First-principles data

[r2SCAN meta-GGA] ordered Ga0.75Al0.25P (space group P-43m, No. 215), Ba substitutional on Ga (Ba_Ga), an ordered alloy: Q_Bader(Ba), q = +1 = 1.30 e, Q_Bader(Ba), q = 0 = 1.30 e, Q_Bader(Ba), q = -1 = 1.29 e
[r2SCAN meta-GGA] ordered Hf0.5Zr0.5O2 (space group P21, No. 4), Ba substitutional on Hf (Ba_Hf), an ordered alloy (remark: this charge state isn't settled): Q_Bader(Ba), q = +4 = 1.58 e, Q_Bader(Ba), q = +1 = 1.57 e, Q_Bader(Ba), q = 0 = 1.56 e, Q_Bader(Ba), q = -2 = 1.53 e